Simulation summary

Calculations on the reaction SiH3* → SiH2* + H* (decomposition of an adsorbed fragment; the group's H moves to a surface Ge atom that is bonded to its site, and its Si atom bonds to a surface Ge atom that is bonded to its site) at neighbouring atoms of two dimers in one row (Ge-SiH3 and Ge-H) on (001)-(2×1) surface of Ge, clean away from the reaction site (2.56 nm² supercell) with r²SCAN+rVV10 (remark: not checked against measurements) yield an E_rxn to the product, at the best site located of -0.20 eV.